First-principles data

CuGaTeSe (space group Cc) by DFT (r2SCAN) → r2SCAN high-frequency relative permittivity 10.79
Mo8BeCa7O32 (space group P1) by DFT (r2SCAN) → density ρ 4.20 g cm⁻³, E_hull (compound itself excluded from the hull) 37 meV per atom, cohesive energy 5.89 eV per atom
MgB4 (space group Pnma) by r2SCAN+rVV10 → elongation of the equilibrium crystal shape 1.001, equilibrium crystal shape (ECS) flatness 1.24, Wulff area fraction of the main facet family 31 %, average surface energy of the equilibrium crystal shape 2.31 J/m^2, nanoparticle formation energy (size 5 nm) -0.018 eV per atom, equilibrium morphology sphericity 0.95
Sr3AsN (space group Pm-3m) by r2SCAN+rVV10 → formation enthalpy -1.11 eV per atom
ZrSnTe4 (space group Cmc21) by DFT (r2SCAN) → bulk elastic modulus 18 GPa
Ga7BN8 (space group Cm), Cr replacing Ga by the study of a defect (r2SCAN, against HSE06's band edges) → defect formation energy E_f (E_F at midgap, most favorable chemical potentials) 1.12 eV
MoHf15O32 (space group P1) by DFT (r2SCAN) (remark: the magnetic order is undecided) → largest atom-resolved magnetic moment 1.08 Bohr magnetons, μ_0M_s 0.04 T, energy gain of the FM state over the most stable alternative spin configuration 0.0 meV per magnetic atom
chalcopyrite cadmium silicon diarsenide, light: sun, lifetime: 1, gap: HSE06, bands: semilocal by HSE06, with r2SCAN's spin-orbit correction → computed bandgap of the PV cell absorber 1.39 eV [lab value: band gap = 1.55 eV (chalcopyrite, 298 K, direct)]
PdCd24Hg7Te32 (space group Cmm2) by hybrid DFT (HSE06) → computed VBM–CBM gap 0.50 eV
Al5ZnCu4 (space group P-3m1), (01-12) facet by DFT (r2SCAN) → electron work function 4.15 eV
Ga31CrSb24As8 (space group Cm) by r2SCAN+rVV10 (remark: the magnetic order is undecided) → magnetic moment per atom 0.00 μB/atom
Ga17Ru7Zr6 (space group Fm-3m), (331) facet by DFT (r2SCAN) → γ_surf 1.72 J/m^2